DFT results

Compound, Case, Method, Remark, Favoured charge state with the Fermi level at the valence band edge of monoclinic HfO2 [e], Stable charge with the Fermi level at the CBM of monoclinic HfO2 [e]
interstitial oxygen close to the interface of m-HfO2(001) with amorphous SiO2, "0.3 Å into the monoclinic HfO2 from interface 2, bonded to 2 O at charge +2, bonded to 2 Hf + 1 Si at charge -2", HISS, one site in one model; shallow levels aren't counted; the defect moves or rebonds away from this site; its depth differs with its charge, 2, -2